crystal & case & functional & remark & effective coordination number of Nd & mean bond length around Nd [Å] & effective coordination number of Zr & mean bond length around Zr [Å] & effective coordination number of O & mean bond length around O [Å] \\
\hline
P42/nmc-phase ZrO2 whose cation sites are 6.25% Nd and whose O sites are 1.56% vacant, the vacancies compensating the dopant & clamped to the polar phase's (111) plane at +2% biaxial strain, in its own lowest orientation, one quasi-random Zr30Nd2O63 cell & r2SCAN+rVV10 & the tetragonal cell is distorted, and is tetragonal only on average & 7.7 & 2.407 & 6.4 & 2.146 & 3.3 & 2.156 \\